First-principles data

Ba2CrSe2Br2 (space group I4/mmm) by r²SCAN+rVV10 → largest atomic moment 3.46 μB, magnetisation 0.00 T, lead of parallel spins over the best other order -87 meV per magnetic atom
GaNH2 (space group P-3m1) by the Bethe-Salpeter equation (on r²SCAN's bands) → binding energy of the lowest singlet exciton by the Bethe-Salpeter equation 0.379 eV, height of the first bright exciton above the lowest singlet 0.000 meV, total oscillator strength of the first bright exciton 1.98 per nm³
epsilon-InNi (space group P6/mmm) by PBEsol → resistivity at 300 K of a square wire 8 nm wide 8.5 μΩ cm
HgSrOSe (space group R3m) by LDA → formation energy -1.38 eV/atom
Lu2RuS (lutetium ruthenium sulfide) (space group R-3m) by r2SCAN → formation energy -1.10 eV/atom
RbCsPo2O5 (space group Amm2) by r2SCAN → density 6.43 g/cm³, cohesive energy 3.51 eV/atom
Ga2B4P5O20(PO4) (space group P-4), temperature: 300 by Boltzmann equation in PBEsol → mean lattice thermal conductivity at 300 K by the Boltzmann equation in PBEsol 7.28 W/(m K), lattice thermal conductivity in its worst direction at 300 K by the Boltzmann equation in PBEsol 2.93 W/(m K), ratio of the best direction's lattice thermal conductivity to the worst's at 300 K by the Boltzmann equation in PBEsol 3.22, mean width of the phonons, as a share of their frequency, at 300 K by the Boltzmann equation in PBEsol 1.4 %, share of the lattice thermal conductivity that is tunnelling between modes at 300 K by the Boltzmann equation in PBEsol 8 %
Th2Al2B9 (thorium aluminum boride) (space group I4/mmm) by r²SCAN, from the optical spectrum → plasma energy of the free electrons 4.59 eV